transition-state theory on rev-vdW-DF2//r²SCAN+rVV10 run on chlorine-passivated (2×1) reconstruction of the silicon (001) surface, outside the reaction site, reaction GeH4(g) → GeH3* + H* (dissociative adsorption) at the two atoms of one dimer (bare Si and bare Si), in-plane supercell area 2.36 nm² (remark: r2SCAN+rVV10 missed its lab check on barriers) finished: log10 k (s⁻¹) for barrier crossing from the adsorbed state, 800 °C = 11.0, log10 k (s⁻¹) for barrier crossing from the adsorbed state, 1000 °C = 11.2
transition-state theory on RPBE//r²SCAN+rVV10 run on otherwise H-terminated Si(001)-(2×1) with rebonded SB steps, reaction PH3(g) → PH2* + H* (dissociative adsorption) at two neighbouring rebonded atoms at a step's foot (bare Ge and bare Ge), in-plane supercell area 4.73 nm² (remark: r2SCAN+rVV10 missed its lab check on barriers) finished: log10 k (s⁻¹) for barrier crossing from the adsorbed state, 400 °C = 10.6, log10 k (s⁻¹) for barrier crossing from the adsorbed state, 600 °C = 10.9, log10 k (s⁻¹) for barrier crossing from the adsorbed state, 800 °C = 11.2, log10 k (s⁻¹) for barrier crossing from the adsorbed state, 1000 °C = 11.4
transition-state theory on HSE06-D3(BJ)//r²SCAN+rVV10 with a ωB97M-V cluster correction run on alpha-cristobalite SiO2 (101) surface, single silanol coverage 4.9 /nm², reaction O-WCl4* + GeH4 → O-WHCl3* + GeH3Cl (ligand swap with a co-reactant; following O-H* + WCl5 → O-WCl4* + HCl; the grafted W is bonded to one O and one OH of the surface), in-plane supercell area 1.63 nm² (remark: not checked against measurements) finished: log10 k (s⁻¹) for barrier crossing from the adsorbed state, 300 °C = 4.5, log10 k (s⁻¹) for barrier crossing from the adsorbed state, 400 °C = 5.7